| formula | space group | method | result |
|---|---|---|---|
| In2Ga2PSb3 | R-3m, no. 166 | DFT (PBEsol) | C33 89.49 GPa; C44 32.58 GPa; νH 0.324; longitudinal wave speed cL in a polycrystal 3.820 km s⁻¹; transverse elastic wave velocity in the polycrystal 1.949 km s⁻¹; Debye temperature from elastic constants 227.0 K |
| Ac2SiBr2 | P-3m1 | rVV10 | C33 25.56 GPa; C44 17.56 GPa; νH 0.266 |
| MgCuP | P6_3/mmc, no. 194 | DFT (PBEsol) | C33 100.4 GPa; C44 16.24 GPa; νH 0.347 |
| Ca2Pb3As3O12Br | P6_3/m, no. 176 | DFT (PBEsol) | C33 127.6 GPa; C44 23.86 GPa; highest zone-center phonon frequency of the computed cell 861.3 1/cm; νH 0.315; longitudinal wave speed cL in a polycrystal 4.041 km s⁻¹; transverse elastic wave velocity in the polycrystal 2.101 km s⁻¹ |
| Nb5Ir4Pd | P4/mmm, no. 123 | DFT (PBEsol) | C33 443.3 GPa; C44 142.6 GPa; νH 0.311; longitudinal wave speed cL in a polycrystal 5.395 km s⁻¹; transverse elastic wave velocity in the polycrystal 2.824 km s⁻¹; Debye temperature from elastic constants 376.2 K |
| Nb5Mn4Ru | P4/mmm, no. 123 | r2SCAN meta-GGA | C33 432.7 GPa; C44 73.15 GPa; νH 0.317; longitudinal wave speed cL in a polycrystal 6.389 km s⁻¹; transverse elastic wave velocity in the polycrystal 3.308 km s⁻¹; Debye temperature from elastic constants 451.9 K |
| Ru4Cu3Al7 | P4/mmm, no. 123 | HSE12s | C33 254.6 GPa; C44 108.3 GPa; νH 0.251 |
| Ru9Ir5 | P3m1 | DFT (PBEsol) | C33 712.5 GPa; C44 151.7 GPa; νH 0.275 |
| La2PbI2 | P-3m1, no. 164 | rVV10 | C33 29.74 GPa; C44 9.99 GPa; νH 0.294 |
| NbPt3S8 | P-3m1, no. 164 | rVV10 | C33 36.47 GPa; C44 16.48 GPa; highest zone-center phonon frequency of the computed cell 328.4 1/cm; νH 0.291 |
| V2Pd3 | I4/mmm, no. 139 | DFT (PBEsol) | C33 323.8 GPa; C44 119.3 GPa; νH 0.310; longitudinal wave speed cL in a polycrystal 5.798 km s⁻¹; transverse elastic wave velocity in the polycrystal 3.045 km s⁻¹; Debye temperature from elastic constants 422.8 K |
| Cs2NbCl4Br2 | I4/mmm | r2SCAN meta-GGA | C33 17.07 GPa; C44 8.06 GPa; νH 0.276; longitudinal wave speed cL in a polycrystal 2.375 km s⁻¹; transverse elastic wave velocity in the polycrystal 1.320 km s⁻¹; Debye temperature from elastic constants 137.2 K |
| Hf4AlP | P4/mcc, no. 124 | DFT (PBEsol) | C33 243.6 GPa; C44 109.4 GPa; νH 0.241; longitudinal wave speed cL in a polycrystal 4.659 km s⁻¹; transverse elastic wave velocity in the polycrystal 2.723 km s⁻¹; Debye temperature from elastic constants 340.4 K |
| Zr5Ru4Cu | P4/mmm | DFT (PBEsol) | C33 269.2 GPa; C44 65.36 GPa; νH 0.320; longitudinal wave speed cL in a polycrystal 5.524 km s⁻¹; transverse elastic wave velocity in the polycrystal 2.842 km s⁻¹; Debye temperature from elastic constants 369.3 K |
| Zr2AuGe2 | P4/mbm, no. 127 | DFT-LDA | C33 213.5 GPa; C44 111.8 GPa; νH 0.301; longitudinal wave speed cL in a polycrystal 4.956 km s⁻¹; transverse elastic wave velocity in the polycrystal 2.645 km s⁻¹; Debye temperature from elastic constants 338.6 K |
| LaAg8Te6 | R-3, no. 148 | r2SCAN meta-GGA | C33 45.05 GPa; C44 9.64 GPa; νH 0.318; longitudinal wave speed cL in a polycrystal 2.350 km s⁻¹; transverse elastic wave velocity in the polycrystal 1.215 km s⁻¹; Debye temperature from elastic constants 134.4 K |
| Rh4CuAl5 | P4/mmm, no. 123 | DFT (PBEsol) | C33 281.7 GPa; C44 116.3 GPa; νH 0.275; longitudinal wave speed cL in a polycrystal 6.511 km s⁻¹; transverse elastic wave velocity in the polycrystal 3.626 km s⁻¹; Debye temperature from elastic constants 510.1 K |
| BaSrSbCl | R3m, no. 160 | DFT (PBEsol) | C33 23.54 GPa; C44 15.20 GPa; νH 0.292; longitudinal wave speed cL in a polycrystal 2.947 km s⁻¹; transverse elastic wave velocity in the polycrystal 1.598 km s⁻¹; Debye temperature from elastic constants 161.2 K |
| KPtO6I | P312, no. 149 | DFT (PBEsol) | C33 46.41 GPa; C44 14.66 GPa; νH 0.295; longitudinal wave speed cL in a polycrystal 4.139 km s⁻¹; transverse elastic wave velocity in the polycrystal 2.232 km s⁻¹; Debye temperature from elastic constants 297.1 K |
| Co3GaAl2 | P4/mmm, no. 123 | DFT (PBEsol) | C33 296.1 GPa; C44 143.6 GPa; νH 0.266; longitudinal wave speed cL in a polycrystal 6.822 km s⁻¹; transverse elastic wave velocity in the polycrystal 3.852 km s⁻¹; Debye temperature from elastic constants 568.2 K |
| ZrPt2Si2 | P4/nmm, no. 129 | DFT (PBEsol) | C33 317.0 GPa; C44 79.16 GPa; νH 0.346; longitudinal wave speed cL in a polycrystal 5.064 km s⁻¹; transverse elastic wave velocity in the polycrystal 2.459 km s⁻¹; Debye temperature from elastic constants 327.0 K |
| Hf3ZrBi2As2 | P3m1 | DFT (PBEsol) | C33 175.1 GPa; C44 106.1 GPa; νH 0.282; longitudinal wave speed cL in a polycrystal 4.114 km s⁻¹; transverse elastic wave velocity in the polycrystal 2.267 km s⁻¹; Debye temperature from elastic constants 268.5 K |
| TaRh4 | I4/mmm, no. 139 | r2SCAN meta-GGA | C33 422.8 GPa; C44 158.4 GPa; νH 0.295; longitudinal wave speed cL in a polycrystal 5.614 km s⁻¹; transverse elastic wave velocity in the polycrystal 3.025 km s⁻¹; Debye temperature from elastic constants 412.2 K |
| Zr3Ti3GaSb2 | P-62m, no. 189 | HSE06 hybrid DFT | C33 200.3 GPa; C44 90.35 GPa; νH 0.244 |